Formula & System & Functional & Remark & Result \\
\hline
clean (110) facet of Mo & reaction Ru(EtCp)2 → C14H17Ru* + H* (by C-H scission; Ru(EtCp)2 = bis(ethylcyclopentadienyl)ruthenium) at a full inhibitor layer of (dimethylamino)trimethylsilane (bound by SiMe3(NMe2) → SiC5H14N* + ½ H2; 2.0 per nm²), less one molecule per cell,, A = 1.54 nm², P = 10 Pa & transition-state theory on optB88-vdW//r²SCAN+rVV10 & not checked against measurements; an unconfirmed saddle; assumes that the H is carried off; with estimated vibrations & log10(r_net / s⁻¹) per site at 150 °C, competing reactions neglected 4.2; log10(r_net / s⁻¹) per site at 250 °C, competing reactions neglected 4.1; log10(r_net / s⁻¹) per site at 350 °C, competing reactions neglected 4.1 \\
non-crystalline Si3N4 with 4.3 surface NH2 and 4.3 surface NH per square nanometer & reaction [CH3O3S]* + Ru(EtCp)2 → EtCp* + [CH3O3S]Ru(EtCp) (Ru(EtCp)2 = bis(ethylcyclopentadienyl)ruthenium) at a full inhibitor layer of methanesulfonic acid (bound by MeSO3H + NH2* → CH3SO3* + NH3; 3.4 per nm²), less one molecule per cell,, A = 1.16 nm², P = 10 Pa & transition-state theory on ωB97M-V//r²SCAN+rVV10 & not checked against measurements; from a constrained structure, not a true saddle; its edge-sharing tetrahedra may be unusually reactive; one patch of a glass that a learned potential made; the final products' energy is unknown; the slab has a lower form; with estimated vibrations & log10(r_net / s⁻¹) per site at 150 °C, competing reactions neglected -54.8; log10(r_net / s⁻¹) per site at 250 °C, competing reactions neglected -44.6; log10(r_net / s⁻¹) per site at 350 °C, competing reactions neglected -37.6 \\
amorphous HfO2 with 6.7 OH per nm², carrying the product of MoCl5 → MoCl4* + Cl* & reaction MoCl4* + H2 → MoHCl3* + HCl, 1.19 nm² cell, gas at 10 Pa & transition-state theory on r²SCAN+rVV10 & not checked against measurements; one patch of a glass that a learned potential made & log10(r_net / s⁻¹) per site at 150 °C, competing reactions neglected -11.2; log10(r_net / s⁻¹) per site at 250 °C, competing reactions neglected -8.3; log10(r_net / s⁻¹) per site at 350 °C, competing reactions neglected -6.4; log10(r_net / s⁻¹) per site at 450 °C, competing reactions neglected -5.1 \\
amorphous SiO2 with 4.1×10¹⁴ OH/cm² & reaction [C4H9O3P]H* + MoOCl4 → [C4H9O3P]MoOCl3* + HCl at a full inhibitor layer of butylphosphonic acid (bound by BuPO3H2 + OH* → PC4H10O3* + H2O; 3.4 per nm²), A = 1.45 nm², P = 10 Pa & transition-state theory on HSE06-D3(BJ)//r²SCAN+rVV10 & not checked against measurements; a chelated product may be lower; an unconfirmed saddle; one patch of a glass that a learned potential made; the slab has a lower form; with estimated vibrations & log10(r_net / s⁻¹) per site at 250 °C, competing reactions neglected -2.1; log10(r_net / s⁻¹) per site at 400 °C, competing reactions neglected -1.7; log10(r_net / s⁻¹) per site at 550 °C, competing reactions neglected -1.4 \\